First-principles data

Q: What does DFT-PBEsol give for MnFePtNi3 (Pmmm) (2 + 2 superlattice)?
A: The average bond length from Mn to its 12 closest atoms is 2.546 Å.